the reaction N2O* → N2* + O* on Pt(111) was studied in rev-vdW-DF2 (remark: not checked against measurements), where its reaction energy E_rxn, non-interacting separate adsorbates equals -1.73 eV.